Simulation summary

According to SCAN, HgPb3Te4 (space group No. 1) has a calculated band gap of 0.58 eV.
According to r2SCAN, GeSi2 (space group No. 194) (fixed Ni2Ge cell) has a calculated band gap of 0.00 eV.
At the DD-r²SCANH level, BaZrO3 (space group I4/mcm) (+2.25% shear strain between [100] and [001]) shows a calculated band gap of 5.50 eV. As measured, unstrained BaZrO3 (cubic perovskite, Pm-3m) has a band gap of 5.3 eV.
According to RS-DDH, Cl3Co (space group No. 12) has a calculated band gap of 3.07 eV.